{"compound": "near-interface V_O in a SiO₂/Si₃N₄ stack", "system": "0.2 Å into the amorphous SiO2 from interface 2, at a site bonded to 2 Si", "method": "TASK", "remark": "one site in one model; a metastable level in HSE06; the defect moves or rebonds away from this site; the same calculation in HSE06 missed its lab check", "(+2/+1) charge transition level above the VBM of amorphous Si₃N₄ [eV]": 0.13}